orthorhombic Co₅LuP₃ (Pnma) was studied in r²SCAN, where its V/N equals 11.8 Å³/atom. Within r²SCAN, monoclinic Np₂NCl₃ (C2/m) is found to have a V/N of 24.8 Å³/atom.